First-principles data

compound, space group, functional, magnetization M [μB per atom]
NpF4, I422, DFT-r2SCAN, 0.60
ZrGeF6, #225, DFT-HSE06, 0.00
Ag2GeS3, #36, DFT-PBE, 0.00
RbNaS, #129, DFT-PBE, 0.00